Computed values

Within B3LYP-D4/C-PCM with no outer waters, aqueous-phase [Al(C$_{5}$H$_{7}$O$_{2}$)$_{2}$(H$_{2}$O)$_{2}$]+ (octahedral, singlet, ligand bound by 4 carbonyl O; ligand, in any protonation state: acetylacetonate) is found to have a highest harmonic wavenumber of 3811 cm-1. Within r2SCAN+rVV10, the ligand transfer F* + Hhfac → hfac* + HF, which hands hfac to a top Si atom (originally bonded to 3 O and 1 F) on α-cristobalite SiO$_{2}$(101) slab with a surface concentration of 4.9 F atoms per nm² (surface unit cell of 1.63 nm²) is found to have a length of the new O-Si bond in the product of 1.63 Å.